compound; space group; case; theory; remark; result; observed
Ti₈C₇; Fm-3m, No. 225; -; r2SCAN; -; calculated energy gap 0.0 eV; -
SrGaSbO; R3m, No. 160; -; the study of doping limits (r2SCAN+rVV10, against HSE06's band edges); -; "E_pin(p-type) − E_VBM -0.99 eV; n-type doping limit below the conduction band minimum 0.05 eV"; -
Ni₂InGa; P6₃/mmc, No. 194; -; r2SCAN; -; average volume per atom 14 Å³/atom; -
UMo6S8; R-3; (11-20) surface; r2SCAN; on (11−20), next to S and U; "DFT-r2SCAN reaction barrier for H₂ dissociation starting from the free molecule and clean surface 1.4 eV; energy barrier for H₂ dissociation from the molecularly adsorbed state (r²SCAN) 1.75 eV; r2SCAN TS energy for H₂ dissociation relative to the gas-phase molecule and clean surface 1.40 eV; r2SCAN dissociative adsorption energy of H₂ (adjacent fragments) 1.31 eV"; -
Rh2(TeO3)3; Pnma; (100) surface; the study of adsorption in HSE06+D4 (starting from r2SCAN's structures); -; "ΔE_ads of O (HSE06-D4) 2.55 eV; OH adsorption energy (HSE06+D4) 0.45 eV; E_ads(O) − E_ads(OH) (HSE06+D4) 2.10 eV"; -
HgSiS3; Pnma; -; HSE06; -; "calculated direct gap Eg^dir 2.93 eV; calculated E_gap with SO coupling 2.94 eV"; -
Mg8Mo16O31N; Cm; -; r2SCAN+U; -; "density 5.51 g/cm³; energy relative to competing phases 23 meV/atom"; -
TaAsO₄; Pna2₁, No. 33; -; HSE06; -; "calculated direct gap Eg^dir 4.49 eV; calculated E_gap with SO coupling 4.48 eV"; -
Ag2HgGeTe2S2; C2; -; r2SCAN+rVV10; -; formation enthalpy -0.2 eV/atom; -
Rb₄NaVWO₄F₈(121); Pmm2, No. 25; -; r2SCAN+rVV10; -; surface energy per unit area 0.4 J m-2; -
Sr₃PdO₄; Pmmm, No. 47; -; r2SCAN; -; bulk modulus 104 GPa; -
Hf₃Si₂N₆(0001); R-3m, No. 166; -; r2SCAN; -; surface energy per unit area 0.1 J m-2; -
KBaLuH6; P-6m2; (10-11) surface; r2SCAN+rVV10; -; surface energy per unit area 0.5 J m-2; -
praseodymium gallate (PrGaO₃); R-3c, No. 167; -; r2SCAN+U; -; "density 7.40 g/cm³; energy relative to competing phases 6 meV/atom"; PrGaO3 (perovskite, Pnma): density 7.399 g/cm³ (from unit-cell volume)
MgMo9Zn7Al18Ge; P1; -; r2SCAN; -; average volume per atom 15 Å³/atom; -
BeAl₂SiN₄; Pna2₁, No. 33; -; r2SCAN; -; bulk modulus 222 GPa; -